{"formula": "B2 NaCl", "sg": "Pm-3m", "xc": "PET-OMat-S+D3(BJ) (machine-learned potential)", "ΔEf [eV per atom]": -1.9, "measured": "NaCl (phase not stated): formation enthalpy = -411 kJ/mol (from Born-Haber cycle sum)"}
{"formula": "WSeTe", "sg": "P63mc", "case": "+2% axial strain along [11-20] at fixed cross-section", "xc": "PBE+D3(BJ)", "orientationally averaged effective hole mass (harmonic average) [m_e]": 0.902, "strain-induced change in total energy [meV/atom]": 4.425, "uniaxial stress σ (positive in tension) [GPa]": 3.141}
{"formula": "Ti4SiAl3", "sg": "Cmmm", "xc": "PBEsol", "average volume per atom [Å3/atom]": 15}
{"formula": "Ni3AgAl4", "sg": "Cmmm", "xc": "CHGNet 0.3.0 (machine-learned potential)", "average volume per atom [Å3/atom]": 13}
{"formula": "TaNb2WRu2", "sg": "P4mm", "case": "+1.5% biaxial strain in the (110) plane", "xc": "SevenNet-l3i5 (machine-learned potential)", "average volume per atom [Å3/atom]": 17}
{"formula": "CoMn", "sg": "Pmmn", "xc": "PBEsol", "ρ [g/cm³]": 9.382, "mean nearest-neighbour (NN) spacing [Å]": 2.401, "cell length a [Å]": 2.401, "length of lattice vector b [Å]": 3.451, "unit-cell parameter c [Å]": 4.865, "average of the 8 shortest interatomic distances from the Mn site [Å]": 2.411}
{"formula": "BP", "case": "sheet", "xc": "PBEsol+D3(BJ)", "ionisation energy [eV]": 5.2}
{"formula": "SnSiO4", "sg": "Cmmm", "case": "+1% biaxial strain in the (010) plane", "xc": "r2SCAN+rVV10", "average volume per atom [Å3/atom]": 10}
{"formula": "MnCoNi2", "sg": "Pmmm", "case": "biaxial ε∥ = -1.6%, (001) plane", "xc": "PBEsol", "remark": "not the ground state", "relative change in the (001) interplanar spacing [%]": 0.873}
{"formula": "MnZnTe2", "sg": "P-3m1", "xc": "optB88-vdW", "remark": "not the ground state", "total magnetic moment per atom [Bohr magnetons per atom]": 1.2}
{"formula": "Ca2TiSnO6", "sg": "Fm-3m", "xc": "LDA", "remark": "doubtful", "average electron effective mass [m_e]": 2.10}
{"formula": "La2ScAlO6", "sg": "P4/mmm", "case": "at 2.5 GPa", "xc": "PBEsol", "remark": "without LO-TO splitting", "highest phonon wavenumber at q = 0 (without LO–TO splitting) [cm^-1]": 771}